## SiHMe3 adsorbed on Mo(110), with half a layer of O in threefold hollows (2×1), coverage 0.89 per nm², intact
r2SCAN+rVV10 results
remark: at best metastable, as a reacted form is lower in r2SCAN+rVV10
net Bader charge of the adsorbate: 0.09 e
work function change upon adsorption: -0.90 eV

## WOCl4 on hydroxylated anatase TiO2(001) with 4.7 terminal OH per nm², coverage 0.78 per nm², intact
r2SCAN+rVV10 results
remark: the real surface's reconstruction is left out
net Bader charge of the adsorbate: -0.24 e
change in vacuum level on adsorption: 0.29 eV

## Ti(NMe2)4 adsorbed on Si(100)-(2×1), with one Cl on each dimer atom, coverage 0.85 per nm², intact
r2SCAN+rVV10 results
remark: the gap nearly closes, so it's sensitive to the cell and method
net Bader charge of the adsorbate: 0.03 e
change in vacuum level on adsorption: -0.11 eV

## RuCp2 adsorbed on dried amorphous SiO2, with strained, exposed Si and 1.4 free OH per nm², coverage 0.69 per nm², intact
r2SCAN+rVV10 results
remark: one small patch, and a learned potential made the glass; the surface is metastable, as it has a lower form
net Bader charge of the adsorbate: 0.04 e
change in vacuum level on adsorption: -0.20 eV

## CH3O(ads) on NiSi2(111) with Si termination
rev-vdW-DF2 results
net Bader charge of the adsorbate: -0.80 e
work function shift on adsorption at 1 adsorbate per 1.15 nm²: -0.18 eV
upper end of the adsorbate's harmonic vibrational spectrum: 3023 cm^-1

## Ru(CH2C(CH)CH2) adsorbed on Ru(0001) precovered with 11.8 O per nm², 1.02 nm² cell
rev-vdW-DF2 results
net Bader charge of the adsorbate: 0.44 e
adsorption-induced work function change: -1.29 eV
upper end of the adsorbate's harmonic vibrational spectrum: 3146 cm^-1

## N2O on unpassivated, bare Co(0001), coverage 1.19 per nm², intact
r2SCAN+rVV10 results
remark: at best metastable, as a reacted form is lower in r2SCAN+rVV10
net Bader charge of the adsorbate: -1.28 e
work function change upon adsorption: 0.39 eV
absolute Hirshfeld spin moment of the adsorbate: 0.13 μB

## TiCl4 adsorbed on the clean TaC(100) surface, coverage 0.78 per nm², intact
r2SCAN+rVV10 results
net Bader charge of the adsorbate: -0.90 e
work function change upon adsorption: 0.57 eV

## HF on F-precovered Ir(211) (12.8 F/nm²), 1.09 nm² cell
rev-vdW-DF2 results
remark: the layer rearranges into a higher form than its reference, and a lower one may exist; an adsorbed state may be short-lived
net Bader charge of the adsorbate: 0.08 e
adsorption-induced work function change: -0.10 eV
upper end of the adsorbate's harmonic vibrational spectrum: 1895 cm^-1

## CH3CHCH2N(CH3)CH3 on the Ni/Si-terminated (111) surface of NiSi
rev-vdW-DF2 results
net Bader charge of the adsorbate: -0.54 e
work function shift on adsorption at 1 adsorbate per 1.16 nm²: -0.99 eV
upper end of the adsorbate's harmonic vibrational spectrum: 3031 cm^-1

## H2O on a free-standing MoS2 monolayer, coverage 0.72 per nm², intact
r2SCAN+rVV10 results
net Bader charge of the adsorbate: 0.00 e
change in vacuum level on adsorption: 0.23 eV

## Zr(OMe)4 adsorbed on hydroxylated α-Al2O3(0001), with 15.3 bridging OH per nm², coverage 0.73 per nm², intact
r2SCAN+rVV10 results
net Bader charge of the adsorbate: -0.03 e
change in vacuum level on adsorption: 0.60 eV